DFT results

| compound | symmetry | theory | Eg(G0W0) − Eg(HSE06) [eV] |
|---|---|---|---|
| orthorhombic barium hydride | - | derived from G0W0@HSE06 | 1.26 |
| Ba5HTe2F7 | P1 | derived from G0W0@HSE06 | 1.14 |